Pb$_{2}$CdSe$_{2}$Te(10$\bar{1}$0) surface (P$\bar{3}$m1), 11.1-Å-thick slab | DFT-PBEsol | surface energy: 0.4 J m-2
Zr2N (P-3m1), (10-10) surface, 8.5 Å film | DFT-PBEsol | surface energy: 2.4 J m-2
Zr$_{2}$Al$_{3}$(100) surface (Fdd2), 7.2-Å-thick slab | DFT-HSE06 (remark: doubtful: it includes the strain energy of another functional's geometry) | surface energy: 1.9 J m-2
BaMgAsF(100) surface (P4/nmm), 8.7-Å-thick slab | N12-SX (remark: doubtful: it includes the strain energy of another functional's geometry) | surface energy: 0.8 J m-2